First-principles data

DFT (r2SCAN) run on Ag3ClF3 (P-1, triclinic) finished: minimum silver–fluorine bond distance d_min = 2.10 Å, minimum silver–chlorine bond distance d_min = 2.50 Å
r2SCAN+rVV10 run on KGePo3 (P-1, triclinic) finished: average volume per atom = 38 Å3/atom
DFT (r2SCAN) run on Sn2InMgSr (I-4m2, tetragonal) finished: imaginary dielectric function ε_2 (interband only) at 3 eV = 21, imaginary dielectric function ε_2 (interband only) at 5 eV = 4.2
DFT (r2SCAN) run on Y6As3P2Te (C2/m, monoclinic) finished: theoretical band-gap energy = 0.0 eV